Simulation summary

Within r2SCAN+rVV10, Na$_2$TlAu$_3$Te$_3$ in #167 (no spin) is found to have a D$_{calc}$ of 8.31 g/cm3, an energy of cohesion of 3.05 eV/atom and a D(E$_F$) of 0.027 per eV per atom. Within r2SCAN+rVV10, MnOF in #65 is found to have a D$_{calc}$ of 4.56 g/cm3, a decomposition energy ΔE$_d$ (compound minus competing phases) of 9 meV atom⁻¹ and an energy of cohesion of 4.88 eV/atom. Within DFT-r2SCAN, CuIrS$_4$ in #14 (no spin) is found to have a D$_{calc}$ of 6.75 g/cm3, an energy of cohesion of 4.14 eV/atom and a D(E$_F$) of 0.199 per eV per atom. RbMnScSe$_3$ in #63 was studied in r2SCAN+rVV10, where its D$_{calc}$ equals 4.42 g/cm3, its decomposition energy ΔE$_d$ (compound minus competing phases) equals 8 meV atom⁻¹ and its energy of cohesion equals 4.34 eV/atom. LiTlAlF6 in P-31c was studied in DFT-r2SCAN, where its D$_{calc}$ equals 5.20 g/cm3, its decomposition energy ΔE$_d$ (compound minus competing phases) equals 83 meV atom⁻¹ and its energy of cohesion equals 4.42 eV/atom. Cs$_2$PtTe$_2$ in #71 was studied in DFT-r2SCAN, where its D$_{calc}$ equals 6.14 g/cm3, its decomposition energy ΔE$_d$ (compound minus competing phases) equals -41 meV atom⁻¹ and its energy of cohesion equals 3.31 eV/atom. Within DFT-PBE, Hf$_4$Ta$_2$O$_{13}$ in #2 is found to have a D$_{calc}$ of 9.72 g/cm3, a decomposition energy ΔE$_d$ (compound minus competing phases) of 90 meV atom⁻¹ and an energy of cohesion of 7.48 eV/atom. cubic CaSiO3 perovskite in Pm-3m was studied in DFT-r2SCAN, where its D$_{calc}$ equals 4.24 g/cm3 and its energy of cohesion equals 6.14 eV/atom. Experiment gives it a density of 4.23 g/cm³ (perovskite, 298 K). potassium calcium trichloride in #62 was studied in DFT-r2SCAN, where its D$_{calc}$ equals 2.16 g/cm3, its decomposition energy ΔE$_d$ (compound minus competing phases) equals -32 meV atom⁻¹ and its energy of cohesion equals 3.94 eV/atom. In the lab, KCaCl3 (Pnma) shows a density of 2.155 g/cm³ (chlorocalcite, calculated from unit cell, X-ray). Within DFT-r2SCAN, RaBa$_2$AsAt$_3$ in #47 is found to have a D$_{calc}$ of 5.79 g/cm3 and a decomposition energy ΔE$_d$ (compound minus competing phases) of 47 meV atom⁻¹. LiSi$_2$N$_3$ in #36 was studied in DFT-r2SCAN, where its D$_{calc}$ equals 3.00 g/cm3, its decomposition energy ΔE$_d$ (compound minus competing phases) equals -108 meV atom⁻¹ and its energy of cohesion equals 5.54 eV/atom. Within r2SCAN+U, Ra$_2$CoF$_6$ in #139 is found to have a D$_{calc}$ of 7.20 g/cm3 and a decomposition energy ΔE$_d$ (compound minus competing phases) of -8 meV atom⁻¹.